Computed values

miassite (Rh<sub>17</sub>S<sub>15</sub>), interstitial chlorine atom (Cl<sub>i</sub>)
functional: DFT-r2SCAN
binding energy for single-Cl insertion: -0.76 eV
ΔV on adding one Cl atom: 15.7 Å3
change in total magnetic moment of the cell on adding one Cl atom: 0.00 μB

Ru<sub>7</sub>B<sub>3</sub> (P6<sub>3</sub>mc), interstitial chlorine atom (Cl<sub>i</sub>)
functional: DFT-r2SCAN
binding energy for single-Cl insertion: -4.76 eV
ΔV on adding one Cl atom: 18.7 Å3
change in total magnetic moment of the cell on adding one Cl atom: 0.00 μB